hexagonal Ge4 La1 Rh6 in P-6m2, No. 187, r2SCAN structure by r2SCAN => ballistic conductance per unit area across the (0001) plane 0.403 ×10¹⁵ S/m², ballistic conductance per unit area across the (10-10) plane 0.307 ×10¹⁵ S/m², ballistic conductance per unit area across the (11-20) plane 0.309 ×10¹⁵ S/m², ballistic conductance per unit area across the (10-11) plane 0.366 ×10¹⁵ S/m²
aqueous Si-N acid hydrolysis of Si(NH$_{2}$)$_{2}$F-NHSiH$_{3}$ (SiN cluster model) with H$_{3}$O⁺, 3 further explicit waters, etchant at 1 mol/L, associative path by ωB97M-V/SMD//B3LYP-D4 (remark: this method missed its lab check) => electronic energy of the exit-channel complex relative to the separated-reactant asymptote -184.1 kJ mol⁻¹
cyclo-C(CH$_{2}$CH$_{3}$)CH$_{2}$CH$_{2}$CH$_{2}$CH adsorbed on Ru(10-15) by r2SCAN+rVV10//rev-vdW-DF2 (remark: the same calculation in rev-vdW-DF2 missed its lab check on binding energies) => harmonic-oscillator adsorption free energy at 10 Pa, 200 °C -1.24 eV, harmonic-oscillator adsorption free energy at 10 Pa, 300 °C -0.95 eV, harmonic-oscillator adsorption free energy at 10 Pa, 400 °C -0.66 eV
third intermediate in the aqueous oxidation of the Ge-S bond of GeH2(OH)-SGeH3 (a cluster model of GeS2) by Br2, 3 further explicit waters, etchant at 1 mol/L, multistep oxidation; at this point: with the bond broken and a new group on the center by ωB97M-V/SMD//B3LYP-D4 => IAO charge on the central Ge atom 1.18 e, leaving S atom charge (IAO) -0.28 e
alpha-gallium mononitride, F interstitial, charge -1, no free-carrier scattering, 1e20 defects/cm³, 300 K, relaxation-time approximation by r2SCAN + T-matrix and Boltzmann transport (remark: this method missed its lab check on dopants that give free carriers; the defect's scattering is probably a little low) => 50% accumulation frequency of the lattice thermal conductivity 2.5 THz, phonon MFP Λ at κ$_{cum}$/κ$_{L}$ = 50% 550 nm
amorphous phase of SiO$_{2}$, one N2 molecule, at one cell's lowest site, centred 3.1 Å from the nearest atom of the undisturbed glass, closest contact N to O 3.07 Å by r2SCAN on r2SCAN+rVV10 geometries (remark: not checked against measurements; a learned potential made the glass) => incorporation energy relative to the isolated gas species (negative if bound) -0.05 eV
a-InGaZnO$_{4}$ at a low density of 4.75 g/cm³, Zn atom (neighbours O at 1.82, 1.88 and 1.91 Å; nearest metal Zn at 3.08 Å; 2.15 Å from the defect) at an O vacancy (charge +1; the missing O was bonded to 1 In and 3 Zn; nearest metals In at 2.1 Å, Zn at 2.1 Å, Zn at 2.4 Å, Zn at 3.0 Å and Zn at 3.1 Å) by LAK on r2SCAN geometries (remark: not checked against measurements; a learned potential made the glass; it may ionize in a larger cell; the isotropic part lacks core polarization; this form is never the stable one in HSE06) => ⁶⁷Zn isotropic hf coupling 1.3 MHz, smallest-magnitude principal value of the ⁶⁷Zn hyperfine tensor 0.8 MHz, intermediate-magnitude principal value of the ⁶⁷Zn hyperfine tensor -1.7 MHz, ⁶⁷Zn hyperfine tensor eigenvalue of greatest magnitude 4.8 MHz
gas-phase DI channel e⁻ + LaH$_{2}$(OH) → 2e⁻ + LaH(OH)⁺ + H by CCSD(T)//ωB97X-D3(BJ) (remark: not checked against measurements) => thermochemical onset at 0 K 8.09 eV
gallium- and fluorine-doped tetragonal ZrO$_{2}$ (space group P42/nmc) with Ga on 6.25% of the cation sites and F on 3.12% of the anion sites, stress-free, one quasi-random Zr30Ga2O62F2 cell by r2SCAN (remark: not checked against measurements) => min(a$_{pc}$, b$_{pc}$, c$_{pc}$) 5.091 angstrom, length of the middle pseudocubic axis 5.093 angstrom, longest pseudocubic lattice constant 5.254 angstrom
aqueous conversion of [BiCl3(H2O)3] (octahedral, singlet) to [BiCl3(H2O)] (seesaw, singlet), balanced by liquid water by ωB97M-V/SMD//B3LYP-D4 with no outer waters (remark: not checked against measurements) => standard ΔG at 25 °C -11.3 kJ mol⁻¹
bare (-111) surface of monoclinic ZrO$_{2}$, etch step F2(g) → F (on 1 O and 1 Zr) + F (on 1 Zr) (F2 breaking its F-F bond), 1.33 nm² cell by RPBE//r2SCAN+rVV10 (remark: not checked against measurements) => E$_{rxn}$ (product minus isolated reactants) -1.76 eV
amorphous In-Zn oxide (In:Zn = 1:3), O atom (bonded to 2 In and 1 Zn at 1.92 to 2.15 Å), defect-free, quenched sample 1 by LAK on r2SCAN geometries (remark: such values missed their lab check; a learned potential made the glass) => ¹⁷O quadrupole coupling constant (C_Q) 3.26 MHz